First-principles data

[HSE06] Zn-on-Al substitutional defect near the amorphous Al2O3/amorphous InGa3Zn2O8 heterointerface, distance to interface 1 = 0.2 Å, in a-InGa3Zn2O8, O coordination number 5 (remark: one site in one model; a metastable level; the glass itself may hold the carrier; this method missed its lab check): thermodynamic transition level ε(0/-1) relative to the valence band maximum of amorphous InGa3Zn2O8 = 0.80 eV, conduction band minimum of amorphous InGa3Zn2O8 minus the (0/-1) charge transition level = 2.06 eV, thermodynamic transition level ε(0/-1) relative to the valence band maximum of amorphous Al2O3 = 0.54 eV, conduction band minimum of amorphous Al2O3 minus the (0/-1) charge transition level = 4.90 eV
[HSE06] V_O near the a-HfO2/a-InGa3Zn2O8 interface, 2.0 Å deep in a-HfO2, measured from interface 1 (remark: one site in one model; one charge is only metastable; includes a wider rearrangement of the stack; a lower structure may be missing; this method missed its lab check): thermodynamic transition level ε(+2/+1) relative to the valence band maximum of amorphous InGa3Zn2O8 = 6.25 eV, thermodynamic transition level ε(+2/0) relative to the valence band maximum of amorphous InGa3Zn2O8 = 5.15 eV